Calculated properties

Task: estimate the harmonic transition-state theory on RPBE//rev-vdW-DF2 result for HCO* → CH* + O* on Co/Si-terminated CoSi(100).
Answer: log10 of the forward rate constant in s⁻¹ (200 °C) 3.2, log10 of the forward rate constant in s⁻¹ (300 °C) 4.9, log10 of the forward rate constant in s⁻¹ (400 °C) 6.1 and log10 of the backward rate constant in s⁻¹ (300 °C, per site at unit coverages) 4.0

Q: What does harmonic transition-state theory on RPBE//rev-vdW-DF2 give for AlH(CH3)Cl* → AlH(CH3)* + Cl* on Al/Rh-terminated RhAl(110)?
A: The log10 of the forward rate constant in s⁻¹ (200 °C) is 11.0, the log10 of the forward rate constant in s⁻¹ (300 °C) is 11.3, the log10 of the forward rate constant in s⁻¹ (400 °C) is 11.5 and the log10 of the reaction probability per collision from the gas (300 °C) is 0.0.

Task: estimate the harmonic transition-state theory on rev-vdW-DF2 result for the surface step C2H5* + O* → CH3CH* + OH* on the (111) face of copper (remark: this method missed its lab check on barriers).
Answer: log10 of the forward rate constant in s⁻¹ (200 °C, per site at unit coverages) 2.8, log10 of the forward rate constant in s⁻¹ (300 °C, per site at unit coverages) 4.6, log10 of the forward rate constant in s⁻¹ (400 °C, per site at unit coverages) 5.8 and log10 of the backward rate constant in s⁻¹ (300 °C, per site at unit coverages) 4.9

Q: What does harmonic transition-state theory on optB88-vdW//rev-vdW-DF2 give for the elementary step HfNCl2* + H* → HfNCl* + HCl* on Hf/N-terminated HfN(100) (remark: the same calculation in rev-vdW-DF2 missed its lab check on barriers; the program warned about an electronic state; freeing the products takes more than this barrier; a much lower path may exist; only an estimate, as no saddle converged; a reactant or product has no intact minimum)?
A: The log10 of the forward rate constant in s⁻¹ (200 °C, per site at unit coverages) is -20.6, the log10 of the forward rate constant in s⁻¹ (300 °C, per site at unit coverages) is -14.6 and the log10 of the forward rate constant in s⁻¹ (400 °C, per site at unit coverages) is -10.4.

Task: estimate the harmonic transition-state theory on r2SCAN+rVV10//rev-vdW-DF2 result for the surface step CH3C(O)CHCHCHCH* + O* → CH3C(O)CHCHCHC* + OH* on the (211) face of rhodium (remark: the same calculation in rev-vdW-DF2 missed its lab check on barriers; the slab's lower magnetic state isn't used).
Answer: log10 of the forward rate constant in s⁻¹ (200 °C, per site at unit coverages) 7.4, log10 of the forward rate constant in s⁻¹ (300 °C, per site at unit coverages) 8.4, log10 of the forward rate constant in s⁻¹ (400 °C, per site at unit coverages) 9.1 and log10 of the backward rate constant in s⁻¹ (300 °C, per site at unit coverages) 1.1

Task: estimate the harmonic transition-state theory on rev-vdW-DF2 result for H loss from SiH2OC(CH3)(CHC(CH3)(O))* to form SiHOC(CH3)(CHC(CH3)(O))* + H* on PtSi(011) (Si-terminated, axis convention b < a < c) (remark: this method missed its lab check on barriers; an earlier saddle may be higher; no saddle was found on the path).
Answer: log10 of the forward rate constant in s⁻¹ (200 °C) 13.0, log10 of the forward rate constant in s⁻¹ (300 °C) 13.1, log10 of the forward rate constant in s⁻¹ (400 °C) 13.1 and log10 of the backward rate constant in s⁻¹ (300 °C, per site at unit coverages) 8.6

Task: estimate the harmonic transition-state theory on rev-vdW-DF2 result for the reaction C2* → 2 C* on Mo(110) precovered with 10.7 O per nm² (1.12 nm² cell) (remark: this method missed its lab check on clean surfaces' barriers; the layer rearranges into a higher form than its reference, and a lower one may exist; the layer has a lower arrangement that the search missed).
Answer: log10 of the forward rate constant in s⁻¹ (200 °C) 6.3, log10 of the forward rate constant in s⁻¹ (300 °C) 7.5 and log10 of the forward rate constant in s⁻¹ (400 °C) 8.3

Q: What does harmonic transition-state theory on RPBE//rev-vdW-DF2 give for the reaction CH3CH2CH2CH3* → CH3CH2CH2CH2* + H* on Si-terminated ZrSi2(021) (axes c < a < b) (remark: the barrier may be too low, as DFT didn't follow the whole path; the reactant is unbound in this method, so this means little)?
A: The log10 of the forward rate constant in s⁻¹ (200 °C) is -4.5, the log10 of the forward rate constant in s⁻¹ (300 °C) is -1.7 and the log10 of the forward rate constant in s⁻¹ (400 °C) is 0.2.

Q: What does harmonic transition-state theory on RPBE//rev-vdW-DF2 give for CH3CH* → CH2CH* + H* on the Mo/Si-terminated (110) surface of tetragonal MoSi2?
A: The log10 of the forward rate constant in s⁻¹ (200 °C) is 6.2, the log10 of the forward rate constant in s⁻¹ (300 °C) is 7.3, the log10 of the forward rate constant in s⁻¹ (400 °C) is 8.1 and the log10 of the backward rate constant in s⁻¹ (300 °C, per site at unit coverages) is 8.9.

Task: estimate the harmonic transition-state theory on optB88-vdW//rev-vdW-DF2 result for the reaction CHC* + O* → C2* + OH* on Ru(10-15) (remark: the same calculation in rev-vdW-DF2 missed its lab check on barriers; a lower path, on which other bonds change too, may exist).
Answer: log10 of the forward rate constant in s⁻¹ (200 °C, per site at unit coverages) -8.9, log10 of the forward rate constant in s⁻¹ (300 °C, per site at unit coverages) -5.1, log10 of the forward rate constant in s⁻¹ (400 °C, per site at unit coverages) -2.4 and log10 of the backward rate constant in s⁻¹ (300 °C, per site at unit coverages) -2.0

Q: What does harmonic transition-state theory on RPBE//rev-vdW-DF2 give for CH3CCH* → CH3CC* + H* on Al/Ni-terminated NiAl(110)?
A: The log10 of the forward rate constant in s⁻¹ (200 °C) is 0.8, the log10 of the forward rate constant in s⁻¹ (300 °C) is 3.1, the log10 of the forward rate constant in s⁻¹ (400 °C) is 4.8, the log10 of the backward rate constant in s⁻¹ (300 °C, per site at unit coverages) is 6.2 and the log10 of the reaction probability per collision from the gas (300 °C) is -4.7.

Q: What does harmonic transition-state theory on RPBE//rev-vdW-DF2 give for SiCl2CH3* dissociation to CH3* + SiCl2* on NbSi2(10-12)-Si?
A: The log10 of the forward rate constant in s⁻¹ (200 °C) is 0.7, the log10 of the forward rate constant in s⁻¹ (300 °C) is 2.7, the log10 of the forward rate constant in s⁻¹ (400 °C) is 4.1 and the log10 of the backward rate constant in s⁻¹ (300 °C, per site at unit coverages) is 2.3.

Task: estimate the harmonic transition-state theory on r2SCAN+rVV10//rev-vdW-DF2 result for Ti(NH)Cl4* → TiCl4* + NH* on N/Ti-terminated TiN(100) (remark: the same calculation in rev-vdW-DF2 missed its lab check on barriers; the barrier may be too low, as DFT didn't follow the whole path).
Answer: log10 of the forward rate constant in s⁻¹ (200 °C) -10.0, log10 of the forward rate constant in s⁻¹ (300 °C) -6.0, log10 of the forward rate constant in s⁻¹ (400 °C) -3.2 and log10 of the backward rate constant in s⁻¹ (300 °C, per site at unit coverages) -3.3

Task: estimate the harmonic transition-state theory on RPBE//rev-vdW-DF2 result for the CH3NC(CH3)N* ⟶ CH3CNCH3* + N* dissociation on the mixed Ru/Si-terminated (110) facet of RuSi (CsCl type).
Answer: log10 of the forward rate constant in s⁻¹ (200 °C) 6.6, log10 of the forward rate constant in s⁻¹ (300 °C) 7.5, log10 of the forward rate constant in s⁻¹ (400 °C) 8.2 and log10 of the backward rate constant in s⁻¹ (300 °C, per site at unit coverages) 8.8

Task: estimate the harmonic transition-state theory on optB88-vdW//rev-vdW-DF2 result for bond scission in Ta(CH3)2Cl* to give Ta(CH3)Cl* and CH3* on the N-terminated ε-TaN(10-11) slab (remark: the same calculation in rev-vdW-DF2 missed its lab check on barriers).
Answer: log10 of the forward rate constant in s⁻¹ (200 °C) 10.8, log10 of the forward rate constant in s⁻¹ (300 °C) 11.2, log10 of the forward rate constant in s⁻¹ (400 °C) 11.5 and log10 of the backward rate constant in s⁻¹ (300 °C, per site at unit coverages) 6.6

Q: What does harmonic transition-state theory on r2SCAN+rVV10//rev-vdW-DF2 give for the reaction dmbd* → CH3C(CH2)C(CH2)CH2* + H* on Al-terminated RuAl(100) (dmbd: 2,3-dimethylbutadiene) (remark: the same calculation in rev-vdW-DF2 missed its lab check on barriers)?
A: The log10 of the forward rate constant in s⁻¹ (200 °C) is -0.8, the log10 of the forward rate constant in s⁻¹ (300 °C) is 1.5, the log10 of the forward rate constant in s⁻¹ (400 °C) is 3.2, the log10 of the backward rate constant in s⁻¹ (300 °C, per site at unit coverages) is 5.8 and the log10 of the reaction probability per collision from the gas (300 °C) is -0.2.

Q: What does harmonic transition-state theory on r2SCAN+rVV10//rev-vdW-DF2 give for splitting of CHCO* into co-products CH* and CO* on the (111) face of platinum (remark: the same calculation in rev-vdW-DF2 missed its lab check on barriers)?
A: The log10 of the forward rate constant in s⁻¹ (200 °C) is 6.7, the log10 of the forward rate constant in s⁻¹ (300 °C) is 7.9, the log10 of the forward rate constant in s⁻¹ (400 °C) is 8.8 and the log10 of the backward rate constant in s⁻¹ (300 °C, per site at unit coverages) is -2.8.

Q: What does harmonic transition-state theory on rev-vdW-DF2 give for the reaction Al(CH3CH(CH2)CH3)(hfac)* → Al(CH3CH(CH2)CH3)* + hfac* on Al-terminated θ-CuAl2(001) (hfac: hexafluoroacetylacetonate) (remark: this method missed its lab check on barriers; the barrier may be too low, as DFT didn't follow the whole path)?
A: The log10 of the forward rate constant in s⁻¹ (200 °C) is 0.0, the log10 of the forward rate constant in s⁻¹ (300 °C) is 2.4 and the log10 of the forward rate constant in s⁻¹ (400 °C) is 4.1.

Task: estimate the harmonic transition-state theory on rev-vdW-DF2 result for the splitting of surface-bound SiH2 into surface-bound SiH and one hydrogen adatom on the nickel/silicon-terminated (010) face of NiSi (b the shortest axis, c the longest) (remark: this method missed its lab check on barriers; the saddle has no imaginary mode on a rigid slab).
Answer: log10 of the forward rate constant in s⁻¹ (200 °C) 11.5, log10 of the forward rate constant in s⁻¹ (300 °C) 11.7, log10 of the forward rate constant in s⁻¹ (400 °C) 11.9 and log10 of the backward rate constant in s⁻¹ (300 °C, per site at unit coverages) 10.1

Q: What does harmonic transition-state theory on r2SCAN+rVV10//rev-vdW-DF2 give for the reaction CH3CCHCCH2* → CH3CCHCCH* + H* on Al/Ir-terminated IrAl(110) (remark: the same calculation in rev-vdW-DF2 missed its lab check on barriers)?
A: The log10 of the forward rate constant in s⁻¹ (200 °C) is 9.0, the log10 of the forward rate constant in s⁻¹ (300 °C) is 9.6, the log10 of the forward rate constant in s⁻¹ (400 °C) is 10.1 and the log10 of the backward rate constant in s⁻¹ (300 °C, per site at unit coverages) is 3.0.

Q: What does harmonic transition-state theory on RPBE//rev-vdW-DF2 give for SiH4* + Cl* → SiH3* + HCl* on the Si-terminated C49-TiSi2(021) surface (lattice parameters a < c < b) (remark: DFT didn't follow the whole path)?
A: The log10 of the forward rate constant in s⁻¹ (200 °C, per site at unit coverages) is 4.0, the log10 of the forward rate constant in s⁻¹ (300 °C, per site at unit coverages) is 5.5, the log10 of the forward rate constant in s⁻¹ (400 °C, per site at unit coverages) is 6.5 and the log10 of the backward rate constant in s⁻¹ (300 °C, per site at unit coverages) is 7.1.

Task: estimate the harmonic transition-state theory on optB88-vdW//rev-vdW-DF2 result for the ALD surface step HCOOH* + F* → HCOO* + HF* on Ir(111) with 11.6 nm⁻² of preadsorbed F (supercell area of 1.03 nm²) (remark: the same calculation in rev-vdW-DF2 missed its lab check on clean surfaces' barriers; only an estimate, as no saddle converged; may be too fast, as any rise to the separated fragments isn't counted).
Answer: log10 of the forward rate constant in s⁻¹ (200 °C, per site at unit coverages) 7.8, log10 of the forward rate constant in s⁻¹ (300 °C, per site at unit coverages) 8.8 and log10 of the forward rate constant in s⁻¹ (400 °C, per site at unit coverages) 9.6

Task: estimate the harmonic transition-state theory on rev-vdW-DF2 result for SiIN(CH3)2* dissociation to N(CH3)2* + SiI* on Mo3Si(110)-Si (remark: this method missed its lab check on barriers).
Answer: log10 of the forward rate constant in s⁻¹ (200 °C) 7.3, log10 of the forward rate constant in s⁻¹ (300 °C) 8.5, log10 of the forward rate constant in s⁻¹ (400 °C) 9.3 and log10 of the backward rate constant in s⁻¹ (300 °C, per site at unit coverages) 10.2

Q: What does harmonic transition-state theory on rev-vdW-DF2 give for the surface reaction MoO(NH2)Cl3(ads) → MoO(NH2)Cl2(ads) + Cl(ads) on the Mo/N-terminated (001) plane of β-Mo2N (remark: this method missed its lab check on barriers)?
A: The log10 of the forward rate constant in s⁻¹ (200 °C) is 11.1, the log10 of the forward rate constant in s⁻¹ (300 °C) is 11.5, the log10 of the forward rate constant in s⁻¹ (400 °C) is 11.7 and the log10 of the backward rate constant in s⁻¹ (300 °C, per site at unit coverages) is 3.8.